DFT (r2SCAN) gives Ru2Sc3AgTe3 [Imm2, #44] a mean atomic volume of 21 Å^3/atom.